Computed values

| formula | space group | theory | spin-orbit-induced spin splitting in the valence band [meV] | CB spin splitting [meV] | coefficient α of the linear-in-k spin splitting in the conduction band [eV Å] |
|---|---|---|---|---|---|
| MgSHI | P6<sub>3</sub>mc | r²SCAN + SOC | 0.00 | 0.00 | 0.13 |